Computed values

When the aqueous equilibrium [TiO(C3H2O4)(OH)2]²⁻ + C3H4O4 ⇌ [Ti(C3H2O4)2(OH)2]²⁻ + H2O (ligand, in any protonation state: malonate) is calculated with ωB97M-V/SMD//B3LYP-D4 with 12 explicit outer waters (remark: not checked against measurements, and ωB97M-V/SMD's mean absolute error on binding constants is 2.5 log units), the log10(K$_{eq}$) at T = 25 °C is 10.6 and the ΔG° of reaction at 25 °C is -60.6 kJ mol⁻¹.